DFT results

r²SCAN+D3(BJ) predicts that neutral V_{Te} (site 1 of 4) in monoclinic ordered Hf₀.₅Zr₀.₅SeTe (Pm) (calculated in a cell of 24 atoms) has a density of states N(E) averaged over approximately E_F ± 0.4 eV of 0.344 states/eV per atom.

DFT-r2SCAN gives tetragonal Zr₈Bi (I4/mmm) a density of states N(E) averaged over approximately E_F ± 0.4 eV of 1.097 states/eV per atom.

rVV10 predicts that Y_{Nb} in 2H-niobium(IV) sulfide (P6₃/mmc) (substituted fraction x = 1/8) has a density of states N(E) averaged over approximately E_F ± 0.4 eV of 0.626 states/eV per atom.

DFT-r2SCAN gives cubic Ti₄C₃O (Pm3̄m) a density of states N(E) averaged over approximately E_F ± 0.4 eV of 0.318 states/eV per atom, an isotropic shear modulus μ (Hill approximation) of 197.9 GPa, a VRH-averaged elastic modulus E of 474.3 GPa, an excess enthalpy over a mechanical mixture of Fm3̄m TiC and Fm3̄m TiO of -111.1 meV per atom, a polycrystalline Poisson's ratio ν (Hill average) of 0.198 and a longitudinal sound velocity v_l (polycrystalline) of 10.20 km s⁻¹.

DFT-r2SCAN predicts that As_{Ge} (site 2 of 2) in monoclinic IrPd₃Ge₂Si₂ (Pm) (25% As-doped) has a density of states N(E) averaged over approximately E_F ± 0.4 eV of 0.267 states/eV per atom.

BLYP gives Sn substituting for Ni in MgNi2O4 (Cmcm) (1 in 12) a density of states N(E) averaged over approximately E_F ± 0.4 eV of 0.333 states/eV per atom, a spin polarization ratio near the Fermi energy of 25.94 %, a total spin magnetic moment of the cell of 11.92 μ_B and a largest single-site spin moment (m_max) of 1.014 μ_B.

DFT-PBEsol predicts that MgScPt (P31m) has a density of states N(E) averaged over approximately E_F ± 0.4 eV of 0.766 states/eV per atom.

DFT-PBEsol gives tetragonal TiIr₂In (P4/mmm) a density of states N(E) averaged over approximately E_F ± 0.4 eV of 0.458 states/eV per atom.

DFT-r2SCAN predicts that Ir_{Pt} (next to 3 Pd and 9 Pt) in hexagonal Pt₆Pd₂Cu (P6̄m2) (16.7% Ir-doped) has a density of states N(E) averaged over approximately E_F ± 0.4 eV of 1.209 states/eV per atom.

DFT-r2SCAN gives neutral Co_{B} in cubic Sc₂Co₆B (Fm3̄m) (calculated in a cell of 36 atoms) a density of states N(E) averaged over approximately E_F ± 0.4 eV of 0.618 states/eV per atom, a spin polarization ratio near the Fermi energy of -74.39 %, a total spin magnetic moment of the cell of 22.82 μ_B and a largest single-site spin moment (m_max) of 1.946 μ_B.

DFT-r2SCAN predicts that neutral V_{As} in tetragonal BaMnFeAs₂ (I4̄m2) (calculated in a cell of 25 atoms) (remark: doubtful) has a density of states N(E) averaged over approximately E_F ± 0.4 eV of 0.573 states/eV per atom, a spin polarization ratio near the Fermi energy of -14.72 % and a total spin magnetic moment of the cell of 36.92 μ_B.

DFT-HSE06 predicts that neutral V_{Rh} (11-fold site) in hexagonal SrRh₆SbAs₃ (P6̄m2) (calculated in a cell of 33 atoms) has a density of states N(E) averaged over approximately E_F ± 0.4 eV of 0.360 states/eV per atom.